amorphous SiO2 surface with an OH density of 4.1 nm⁻², etch step (*O)2SiF(OH) + HF(g) + NH3(g) → (*O)SiF2(OH) + *OH + NH3(g) (HF breaking the Si-O back bond, with NH3 as the proton's relay), initial Si site coordination: 1 F at 1.59 Å + 3 O at 1.59/1.61/1.63 Å, A_cell = 1.45 nm²
functional: ωB97M-V//r2SCAN+rVV10 with a CCSD(T) cluster correction
remark: not checked against measurements; a better way to the gas may need less; one patch of a glass that a learned potential made; one site of one small amorphous model; the reference surface relaxed to a lower form; the surface is metastable, as it has a lower form
product desorption energy: 0.71 eV